Simulation summary

ordered HgS₀.₂₅Se₀.₅Te₀.₂₅ (space group P4/mmm) | PBEsol (remark: without LO-TO splitting) | ω_max(Γ): 215 cm⁻¹
SrInO₆I (space group P312) | GAM (remark: without LO-TO splitting) | ω_max(Γ): 680 cm⁻¹
AgAl₃ (space group Pmmm) | BEEF-vdW (remark: without LO-TO splitting) | ω_max(Γ): 289 cm⁻¹
K₃LuBi₂O₈ (space group P3̄m1) | SevenNet-0 (machine-learned potential) (remark: without LO-TO splitting) | ω_max(Γ): 690 cm⁻¹
LiCdPTe4 (space group I-4), -1.6% uniaxial strain along [110] | PBEsol (remark: without LO-TO splitting) | ω_max(Γ): 354 cm⁻¹
CuZnI3Br (space group P1) | r²SCAN+D3(BJ) (remark: without LO-TO splitting) | ω_max(Γ): 221 cm⁻¹
In₄PAsN₂ (space group P4̄2m) | PET-OMAD-S (machine-learned potential) (remark: without LO-TO splitting) | ω_max(Γ): 455 cm⁻¹
Sn2Ge3C (space group P3m1), +2.4% biaxial strain in the (10-10) plane | MACE-MPA-0 (machine-learned potential) (remark: without LO-TO splitting) | ω_max(Γ): 449 cm⁻¹
lead tetrafluoride (PbF₄) (space group I4/mmm), +0.5% biaxial strain in the (001) plane | rev-vdW-DF2 (remark: without LO-TO splitting) | ω_max(Γ): 568 cm⁻¹
GeSSe (space group P3̄m1), on the lattice of HfSSe | rVV10 (remark: without LO-TO splitting) | ω_max(Γ): 307 cm⁻¹
TiMo₄ (space group R3̄m) | HSE06 (remark: without LO-TO splitting) | ω_max(Γ): 293 cm⁻¹
CaIn2O4 (space group P21/m) | r²SCAN+D3(BJ) (remark: without LO-TO splitting) | ω_max(Γ): 597 cm⁻¹